ZrSnP2I2 (space group Pm)
functional: LDA (VWN)
remark: doubtful
density of states within about 0.2 eV of the Fermi energy: 0.358 states/eV per atom

Ga2SeTe2, sheet, with the lattice vectors of Sb2SeTe2
functional: RPBE
remark: doubtful
density of states within about 0.2 eV of the Fermi energy: 0.580 states/eV per atom

HfTaN2 (space group P4/mmm)
functional: GGA-PBE
density of states within about 0.2 eV of the Fermi energy: 0.399 states/eV per atom
Fermi-surface average of v_F: 9.105 10⁵ m/s

CoPtCu (space group P3m1), +1.6% biaxial (0001) strain at constant perpendicular cell length
functional: DFT-LDA
density of states within about 0.2 eV of the Fermi energy: 1.000 states/eV per atom
Fermi-surface average of v_F: 3.458 10⁵ m/s
electron spin polarization in an energy window around E_F: -62.60 %
largest local spin magnetic moment μ_spin: 1.720 Bohr magnetons

NbC (space group F-43m)
functional: GGA-PBEsol
density of states within about 0.2 eV of the Fermi energy: 0.495 states/eV per atom
Fermi-surface average of v_F: 5.382 10⁵ m/s

Fe4RhCo3 (space group P4/mmm)
functional: optB86b-vdW
density of states within about 0.2 eV of the Fermi energy: 0.873 states/eV per atom
electron spin polarization in an energy window around E_F: -64.26 %
largest local spin magnetic moment μ_spin: 2.781 Bohr magnetons

Ru2Pt (space group C2/m), under +2.25% shear between [001] and [010]
functional: GGA-PBE
density of states within about 0.2 eV of the Fermi energy: 0.948 states/eV per atom

WCu (space group Pmma), on the lattice of WIr
functional: r²SCAN
density of states within about 0.2 eV of the Fermi energy: 0.608 states/eV per atom
Fermi-surface average of v_F: 4.591 10⁵ m/s